DFT-HSE06 run on monoclinic HoCu2O4 (No. 15) finished: E_f = -1.74 eV atom⁻¹
DFT-r2SCAN run on monoclinic Zn2In2NbN5 (No. 4) finished: E_f = -0.40 eV atom⁻¹
DFT-r2SCAN run on cubic barium hexafluorozirconate (No. 225) finished: E_f = -4.09 eV atom⁻¹
DFT-r2SCAN run on Ta2Cr3C2 (I4/mmm) finished: E_f = -0.33 eV atom⁻¹
DFT-r2SCAN run on tetragonal Sc2WCoOs4B2 (No. 123) finished: E_f = -0.12 eV atom⁻¹
DFT-r2SCAN run on triclinic LuOsPd (No. 1) finished: E_f = -0.57 eV atom⁻¹
DFT-PBEsol run on cubic Ti5Ni8Ga3 (No. 221) finished: E_f = -0.50 eV atom⁻¹
DFT-r2SCAN run on orthorhombic Zr5Al3C2 (No. 59) finished: E_f = -0.70 eV atom⁻¹
r2SCAN+rVV10 run on monoclinic SbAsSe4 (No. 14) finished: E_f = -0.16 eV atom⁻¹
r2SCAN+rVV10 run on monoclinic MoMn2As2 (No. 12) finished: E_f = -0.34 eV atom⁻¹
DFT-r2SCAN run on Ag2ScRuO5 (C2/m) finished: E_f = -1.54 eV atom⁻¹
DFT-r2SCAN run on YTa3N6 (P212121) finished: E_f = -1.42 eV atom⁻¹
r2SCAN+U run on orthorhombic Cu2FeF6 (No. 48) finished: E_f = -2.04 eV atom⁻¹
DFT-r2SCAN run on tetragonal Zr5BN4 (No. 87) finished: E_f = -1.72 eV atom⁻¹
DFT-HSE06 run on Fe2MoO6 (R3m) finished: E_f = -1.73 eV atom⁻¹
DFT-r2SCAN run on CuMgAuO2 (Amm2) finished: E_f = -1.46 eV atom⁻¹